Simulation summary

Sc2RuNi [P4/mmm, #123] by PET-OMAD-S (machine-learned potential) => C44 46.69 GPa, Poisson's ratio (Hill) 0.306, polycrystalline longitudinal elastic wave velocity v_l 5.417 km/s, transverse sound velocity v_t of the polycrystalline aggregate 2.861 km/s, θ_D from elastic constants 381.3 K
Li2AlF5 [P4/mmm, #123] by WC => effective mass of electrons 0.70 m_0